Computed values

AlN (aluminium nitride), silver on the aluminum site, charge +1, 3 unpaired electrons, no free-carrier scattering, 1e20 defects/cm³, averaged over directions by r²SCAN + T-matrix and Boltzmann transport (remark: this method missed its lab check on dopants that give free carriers; the defect's scattering is probably a little low; leaves out scattering by the defect's spin or reorientation) -> lattice thermal conductivity κL at 300 K including only the force-constant perturbation of the defect 173 W/m-K
C in Fd-3m, Ni on C's site, charge +2, no free-carrier scattering by PBEsol (partly with r²SCAN force constants) + T-matrix and Boltzmann transport (remark: the same calculation in r2SCAN missed its lab check on dopants that give free carriers; rough, as it's largely extrapolated to long waves; from a small supercell, whose images affect the defect strongly) -> lattice thermal conductivity at 300 K for a defect concentration of 1 × 10²¹ cm⁻³ 175 W/m-K
GaAs (gallium monoarsenide), niobium on the gallium site, charge +1, 1 unpaired electron, no free-carrier scattering, 1e20 defects/cm³ by HSE06 (partly with r²SCAN force constants) + T-matrix and Boltzmann transport (remark: the same calculation in r2SCAN missed its lab check on dopants that give free carriers; leaves out scattering by the defect's spin or reorientation; from a small supercell, whose images affect the defect strongly) -> LTC at 300 K with the defect modelled solely by its mass difference ΔM 43.7 W/m-K
4H-carborundum, rhenium on the carbon site, 4H polytype, quasi-cubic (k) C site, charge +1, 2 unpaired electrons, Re relaxed off the site, no free-carrier scattering, averaged over directions by PBEsol (partly with r²SCAN force constants) + T-matrix and Boltzmann transport (remark: the same calculation in r2SCAN missed its lab check on dopants that give free carriers; the defect's scattering is probably a little low; leaves out scattering by the defect's spin or reorientation; from a small supercell, whose images affect the defect strongly) -> 300 K lattice thermal conductivity at a defect density of 1E17 cm-3 417 W/m-K, κph (T = 300 K, n_def = 1 × 10¹⁸ cm⁻³) 373 W/m-K, phononic thermal conductivity at 300 K with 1 × 10¹⁹ defects per cubic centimetre 256 W/m-K, 300 K lattice thermal conductivity at a defect density of 1E20 cm-3 101 W/m-K
bixbyite In2O3 in Ia-3, B on In's site, C2-symmetric In site, charge +3, 1 unpaired electron, B relaxed off the site, no free-carrier scattering by r²SCAN + T-matrix and Boltzmann transport (remark: this method missed its lab check on dopants that give free carriers; the defect's scattering is probably a little low; leaves out scattering by the defect's spin or reorientation; rough, as it's largely extrapolated to long waves) -> lattice thermal conductivity at 300 K for a defect concentration of 1 × 10²¹ cm⁻³ 4.94 W/m-K
rhombohedral ZnInGaO4 (IGZO) in R3m, boron on the zinc site, ordered model, charge +1, no free-carrier scattering, 1e20 defects/cm³ by PBEsol (partly with r²SCAN force constants) + T-matrix and Boltzmann transport (remark: the same calculation in r2SCAN missed its lab check on dopants that give free carriers; the defect's scattering is probably a little low; the real, disordered material conducts heat much less well) -> lattice thermal conductivity along the c axis at 300 K 14.1 W/m-K
c-boron nitride, molybdenum interstitial, neutral, 1e20 defects/cm³ by r²SCAN + T-matrix and Boltzmann transport (remark: this method missed its lab check) -> lattice thermal conductivity at 300 K with defect scattering from force-constant changes only (defect mass neglected) 214 W/m-K
zinc-blende GeSi, tungsten on the silicon site, ordered model, charge -1, 1 unpaired electron, no free-carrier scattering, 1e20 defects/cm³ by HSE06 (partly with r²SCAN force constants) + T-matrix and Boltzmann transport (remark: the same calculation in r2SCAN missed its lab check on dopants that give free carriers; leaves out scattering by the defect's spin or reorientation; from a small supercell, whose images affect the defect strongly; the real, disordered material conducts heat much less well; the force constants are rough) -> LTC at 300 K with the defect modelled solely by its mass difference ΔM 45.2 W/m-K, lattice thermal conductivity κL at 300 K including only the force-constant perturbation of the defect 54.4 W/m-K